Calculated properties

- aqueous cleavage of the Zn-O bond of Zn(OH)(H2O)2-OZn(OH)(H2O)2 (a cluster model of an oxide of In, Ga, Zn or Sn, such as IGZO or ITO) by two HF, 3 further explicit waters, etchant at 1 mol/L, its parts already together, an alternative to the lowest path found, a path on which the metal first binds the new group: ωB97M-V/SMD//B3LYP-D4 (remark: this method missed its lab check; the metal has fewer neighbors than in many solids, so may react far more easily than its film; the metal may hold too few waters; ωB97M-V's barriers on metals are below measured ones; forms with a further bridge, which can be much lower, were left out) Gibbs energy barrier at 25 °C (largest rise from the reactants or any minimum reached first) 45.1 kJ/mol